Simulation summary

Compound; Symmetry; Case; Functional; Remark; Result
MoN; P63/mmc; -; DFT (r2SCAN); -; density of states within about 0.4 eV of the Fermi energy 0.385 states/eV per atom
Sb2SeTe2; P1; neutral oxygen at an interstitial site, 30-atom supercell, elemental reference states; SCAN; doubtful: it includes the strain energy of another functional's geometry; defect formation enthalpy ΔH_f -0.85 eV
In2GaN3; P3m1; Cd substituting for In (site 1 of 4), 6.25% Cd; DFT (PBE); doubtful: the moment doesn't fit the electron count, so bands are partly filled on this k-mesh; "net spin magnetization integrated over the cell 0.707 μB; largest local spin magnetic moment μ_spin 0.128 μB"
Au2Ni3Sn2(001) slab; C2/m; t_film = 5.0 Å; DFT (PBE); -; surface energy γ 0.84 J/m2